- clean W(110) surface, reaction Mo(NMe2)4 → C8H23MoN4* + H* (by C-H scission; Mo(NMe2)4 = tetrakis(dimethylamido)molybdenum) at a full inhibitor layer of butanethiol (bound by BuSH → C4H9* + S* + ½ H2; 2.7 per nm²), 1.48 nm² surface unit cell, gas-phase pressure of 10 Pa: transition-state theory on r²SCAN+rVV10 (remark: not checked against measurements; assumes that the H is carried off; with estimated vibrations) log10 of the net rate per site in s⁻¹ at 150 °C, ignoring competing reactions -10.1, log10 of the net rate per site in s⁻¹ at 250 °C, ignoring competing reactions -9.4, log10 of the net rate per site in s⁻¹ at 350 °C, ignoring competing reactions -8.8
- amorphous Si3N4 with 4.3×10¹⁴ cm⁻² NH2 and 4.3×10¹⁴ cm⁻² NH, reaction [C11H19O2]* + RuO4 → [C11H19O2]O2RuO2* at a full inhibitor layer of 2,2,6,6-tetramethyl-3,5-heptanedione (enol) (bound by Hthd + NH2* → C11H19O2* + NH3; 1.7 per nm²), less one molecule per cell,, 1.16 nm² surface unit cell, gas-phase pressure of 10 Pa: transition-state theory on r²SCAN+rVV10 (remark: not checked against measurements; its edge-sharing tetrahedra may be unusually reactive; one patch of a glass that a learned potential made; the product can fall back, so it assumes a further step that takes 1 s; the reference layer relaxed to a lower form; the slab has a lower form; with estimated vibrations) log10 of the net rate per site in s⁻¹ at 150 °C, ignoring competing reactions 3.2, log10 of the net rate per site in s⁻¹ at 250 °C, ignoring competing reactions 1.6, log10 of the net rate per site in s⁻¹ at 350 °C, ignoring competing reactions -0.6
- clean Ru(0001) surface, reaction Hf(NMe2)4 → Hf(NMe2)3* + NMe2* (Hf(NMe2)4 = tetrakis(dimethylamido)hafnium) at a full inhibitor layer of butylamine (bound by BuNH2 → C4H10N* + ½ H2; 2.5 per nm²), 1.57 nm² surface unit cell, gas-phase pressure of 10 Pa: transition-state theory on r²SCAN+rVV10 (remark: not checked against measurements; from a constrained structure, not a true saddle; the final products' energy is unknown; the inhibitors move aside, over an unknown barrier; with estimated vibrations) log10 of the net rate per site in s⁻¹ at 150 °C, ignoring competing reactions -22.9, log10 of the net rate per site in s⁻¹ at 250 °C, ignoring competing reactions -19.8, log10 of the net rate per site in s⁻¹ at 350 °C, ignoring competing reactions -17.7
- methylated a-SiO2 representing SiOCH, with surface densities of 2.8 nm⁻² for Si-CH3 and 1.4 nm⁻² for OH, reaction O-H* + Ru(tmm)(CO)3 → O-Ru(CO)3(tmm·H)* (Ru(tmm)(CO)3 = tricarbonyl(trimethylenemethane)ruthenium) at a full inhibitor layer of butylphosphonic acid (bound by BuPO3H2 + OH* → PC4H10O3* + H2O; 0.7 per nm²), 1.45 nm² surface unit cell, gas-phase pressure of 10 Pa: transition-state theory on ωB97M-V//r²SCAN+rVV10 (remark: not checked against measurements; one patch of a glass that a learned potential made; the product can fall back, so it assumes a further step that takes 1 s; the slab may have a lower form; with estimated vibrations) log10 of the net rate per site in s⁻¹ at 150 °C, ignoring competing reactions -14.2, log10 of the net rate per site in s⁻¹ at 250 °C, ignoring competing reactions -12.8, log10 of the net rate per site in s⁻¹ at 350 °C, ignoring competing reactions -12.9
- clean TiN(100) surface, reaction WF6 → WF5* + F* at a full inhibitor layer of bis(dimethylamino)dimethylsilane (bound by SiMe2(NMe2)2 → SiC4H12N* + C2H6N*; 1.1 per nm²), 1.78 nm² surface unit cell, gas-phase pressure of 10 Pa: transition-state theory on optB88-vdW//r²SCAN+rVV10 (remark: not checked against measurements; with estimated vibrations) log10 of the net rate per site in s⁻¹ at 250 °C, ignoring competing reactions 4.1, log10 of the net rate per site in s⁻¹ at 400 °C, ignoring competing reactions 4.1, log10 of the net rate per site in s⁻¹ at 550 °C, ignoring competing reactions 4.0
- amorphous Al2O3 surface bearing 7.2 OH groups per nm², reaction O-H* + AlMe3 → O-AlMe2* + CH4 (AlMe3 = trimethylaluminium) at a full inhibitor layer of acetic acid (bound by AcOH + OH* → C2H3O2* + H2O; 5.4 per nm²), less one molecule per cell,, 1.11 nm² surface unit cell, gas-phase pressure of 10 Pa: transition-state theory on r²SCAN+rVV10 (remark: not checked against measurements; an unconfirmed saddle; one patch of a glass that a learned potential made; the reference layer relaxed to a lower form; the slab has a lower form; with estimated vibrations) log10 of the net rate per site in s⁻¹ at 150 °C, ignoring competing reactions -0.6, log10 of the net rate per site in s⁻¹ at 250 °C, ignoring competing reactions 1.2, log10 of the net rate per site in s⁻¹ at 350 °C, ignoring competing reactions 0.8
- amorphous TiO2 with 4.1 OH per nm², carrying the product of Ru(dmbd)(CO)3 → Ru(dmbd)(CO)2* + CO, reaction Ru(dmbd)(CO)2* + H2 → Ru(dmbd)(CO)(H2)* + CO, 1.46 nm² cell, gas at 10 Pa: transition-state theory on rev-vdW-DF2//r²SCAN+rVV10 (remark: not checked against measurements; one patch of a glass that a learned potential made; the ligand could probably leave far faster unaided; with estimated vibrations) log10 of the net rate per site in s⁻¹ at 150 °C, ignoring competing reactions -14.6, log10 of the net rate per site in s⁻¹ at 250 °C, ignoring competing reactions -10.7, log10 of the net rate per site in s⁻¹ at 350 °C, ignoring competing reactions -8.1, log10 of the net rate per site in s⁻¹ at 450 °C, ignoring competing reactions -6.2
- amorphous HfO2 surface bearing 6.7 OH groups per nm², reaction OH* + PhCOOH → C7H5O2* + H2O (PhCOOH = benzoic acid), 1.19 nm² surface unit cell, gas-phase pressure of 10 Pa: transition-state theory on rev-vdW-DF2//r²SCAN+rVV10 (remark: this method missed its lab check on sticking probabilities; no saddle was found; one patch of a glass that a learned potential made; other bonds change too; the product can fall back, so it assumes a further step that takes 1 s; with estimated vibrations) log10 of the net rate per site in s⁻¹ at 150 °C, ignoring competing reactions -0.9, log10 of the net rate per site in s⁻¹ at 250 °C, ignoring competing reactions -0.2, log10 of the net rate per site in s⁻¹ at 350 °C, ignoring competing reactions 0.1, log10 of the net rate per site in s⁻¹ at 450 °C, ignoring competing reactions 0.3
- clean Mo(110) surface, reaction MoO2Cl2 → MoOCl2* + O* at a full inhibitor layer of methanethiol (bound by MeSH → CH3S* + ½ H2; 7.8 per nm²), less one molecule per cell,, 1.54 nm² surface unit cell, gas-phase pressure of 10 Pa: transition-state theory on rev-vdW-DF2//r²SCAN+rVV10 (remark: not checked against measurements; a higher saddle may lie on the way; the inhibitors move aside, over an unknown barrier; the product can fall back, so it assumes a further step that takes 1 s; with estimated vibrations) log10 of the net rate per site in s⁻¹ at 250 °C, ignoring competing reactions 2.7, log10 of the net rate per site in s⁻¹ at 400 °C, ignoring competing reactions 2.1, log10 of the net rate per site in s⁻¹ at 550 °C, ignoring competing reactions 0.1
- clean Cu(111) surface, reaction SiMe2(NMe2)2 → C6H17N2Si* + H* (by C-H scission; SiMe2(NMe2)2 = bis(dimethylamino)dimethylsilane), 0.88 nm² surface unit cell, gas-phase pressure of 10 Pa: transition-state theory on rev-vdW-DF2//r²SCAN+rVV10 (remark: this method missed its lab check on sticking probabilities; assumes that the H is carried off) log10 of the net rate per site in s⁻¹ at 150 °C, ignoring competing reactions -1.7, log10 of the net rate per site in s⁻¹ at 250 °C, ignoring competing reactions -1.6, log10 of the net rate per site in s⁻¹ at 350 °C, ignoring competing reactions -1.5, log10 of the net rate per site in s⁻¹ at 450 °C, ignoring competing reactions -1.4
- clean Co(0001) surface, reaction MoOCl4 → MoCl4* + O*, 0.84 nm² surface unit cell, gas-phase pressure of 10 Pa: transition-state theory on optB88-vdW//r²SCAN+rVV10 (remark: r2SCAN+rVV10 missed its lab check on sticking probabilities; other bonds change too; the adsorbed molecule has a nearly broken bond; the path was followed in a higher electronic state; the product can fall back, so it assumes a further step that takes 1 s; with estimated vibrations) log10 of the net rate per site in s⁻¹ at 150 °C, ignoring competing reactions -2.3, log10 of the net rate per site in s⁻¹ at 250 °C, ignoring competing reactions -2.0, log10 of the net rate per site in s⁻¹ at 350 °C, ignoring competing reactions -1.8, log10 of the net rate per site in s⁻¹ at 450 °C, ignoring competing reactions -1.6
- amorphous Ta2O5 surface bearing 4.7 OH groups per nm², reaction O-[C5H13O2Si]* + MoO2Cl2 → O-MoO2Cl* + [C5H13O2Si]Cl at a full inhibitor layer of trimethoxy(propyl)silane (bound by Si(nPr)(OMe)3 + H* → SiC5H13O2* + CH4O; 1.6 per nm²), less one molecule per cell,, 1.27 nm² surface unit cell, gas-phase pressure of 10 Pa: transition-state theory on rev-vdW-DF2//r²SCAN+rVV10 (remark: not checked against measurements; an unconfirmed saddle; one patch of a glass that a learned potential made; the separated products may be too high; the slab has a lower form; with estimated vibrations) log10 of the net rate per site in s⁻¹ at 250 °C, ignoring competing reactions -10.6, log10 of the net rate per site in s⁻¹ at 400 °C, ignoring competing reactions -8.4, log10 of the net rate per site in s⁻¹ at 550 °C, ignoring competing reactions -7.0